{"formula": "GaAlNAs", "sg": "P3m1, #156", "xc": "DFT (PBEsol)", "unit-cell edge length a [Å]": 3.566, "unit-cell edge length c [Å]": 5.990, "theoretical density [g/cc]": 4.674, "average nearest-neighbor distance [Å]": 2.060, "separation of the closest pair of atoms [Å]": 1.881}
{"formula": "CdZnSnO4", "sg": "Pmma, #51", "case": "Ga-for-Sn substitution (GaSn), sublattice concentration 1/4", "xc": "DFT (PBE)", "unit-cell edge length a [Å]": 6.207, "lattice parameter b [Å]": 3.279, "unit-cell edge length c [Å]": 9.058, "average distance from the impurity site to the 6 nearest atoms [Å]": 2.082, "relative variation of the volume per atom [%]": -1.945}
{"formula": "WSeTe", "sg": "P-6m2, #187", "case": "Nb-for-W substitution (NbW) (next to 6 Te), sublattice concentration 1/8", "xc": "PBE+D3(BJ)", "unit-cell edge length a [Å]": 3.388, "unit-cell edge length c [Å]": 13.31, "average distance from the impurity site to the 6 nearest atoms [Å]": 2.756, "relative variation of the volume per atom [%]": 0.976}
{"formula": "SrRuO3", "sg": "Cmcm, #63", "xc": "DFT (PBE)", "unit-cell edge length a [Å]": 3.245, "lattice parameter b [Å]": 10.17, "unit-cell edge length c [Å]": 7.480, "theoretical density [g/cc]": 6.370, "average nearest-neighbor distance [Å]": 2.114, "average distance between Ru and its 6 nearest neighbours [Å]": 2.024, "experimental value": "SrRuO3 (orthorhombic, Pnma): density = 6.484 g/cm³"}
{"formula": "B1 PbTe", "case": "Cl-for-Te substitution (ClTe), sublattice concentration 1/16", "xc": "DFT (PBEsol)", "unit-cell edge length a [Å]": 6.436, "average distance from the impurity site to the 6 nearest atoms [Å]": 3.249, "relative variation of the volume per atom [%]": -0.456}
{"formula": "InBi", "sg": "P4/nmm, #129", "xc": "DFT (PBEsol)", "unit-cell edge length a [Å]": 4.897, "unit-cell edge length c [Å]": 4.871, "theoretical density [g/cc]": 9.207, "average nearest-neighbor distance [Å]": 3.131, "separation of the closest pair of atoms [Å]": 3.131, "experimental value": "a = 5 Å (tetragonal PbO (B10) type, X-ray diffraction)"}
{"formula": "Sn2Ge3Si7", "sg": "P3m1, #156", "case": "P-for-Si substitution (PSi) (site 6 of 7), 4.76% P doping", "xc": "DFT (r2SCAN)", "unit-cell edge length a [Å]": 4.010, "unit-cell edge length c [Å]": 19.68, "average distance from the impurity site to the 4 nearest atoms [Å]": 2.472, "relative variation of the volume per atom [%]": -0.341}
{"formula": "ZnSiN2", "sg": "P3m1, #156", "case": "In-for-Si substitution (InSi), doped with 25% indium, biaxially strained by -0.75% in the ordered crystal's own (0001) plane", "xc": "DFT (PBEsol)", "unit-cell edge length a [Å]": 3.021, "unit-cell edge length c [Å]": 5.371, "average distance from the impurity site to the 4 nearest atoms [Å]": 2.094, "relative variation of the volume per atom [%]": 2.724}
{"formula": "ZrSnS3Se", "sg": "P3m1, #156", "case": "Cl-for-S substitution (ClS) (site 2 of 3), sublattice concentration 1/12", "xc": "r2SCAN+D3(BJ)", "unit-cell edge length a [Å]": 3.718, "unit-cell edge length c [Å]": 11.95, "average distance from the impurity site to the 3 nearest atoms [Å]": 2.763, "relative variation of the volume per atom [%]": 0.863}
{"formula": "2H-SiC", "sg": "P6_3mc, #186", "case": "P-for-C substitution (PC), sublattice concentration 1/18", "xc": "DFT (PBEsol)", "unit-cell edge length a [Å]": 3.121, "unit-cell edge length c [Å]": 5.094, "average distance from the impurity site to the 4 nearest atoms [Å]": 2.167, "relative variation of the volume per atom [%]": 3.332}
{"formula": "ordered Si0.375Ge0.625", "sg": "P-43m, #215", "xc": "DFT (PBE)", "unit-cell edge length a [Å]": 5.649}
{"formula": "NbWMo", "sg": "Fmm2, #42", "xc": "DFT (PBEsol)", "unit-cell edge length a [Å]": 3.175, "lattice parameter b [Å]": 4.513, "unit-cell edge length c [Å]": 13.48, "theoretical density [g/cc]": 12.82, "average nearest-neighbor distance [Å]": 2.715, "separation of the closest pair of atoms [Å]": 2.693}